Calculated properties

Q: What does DFT-PBEsol give for FeTe5 (space group C2/m)?
A: The mean distance d<sub>avg</sub> of the 6 nearest atoms from the Fe site is 2.723 Å.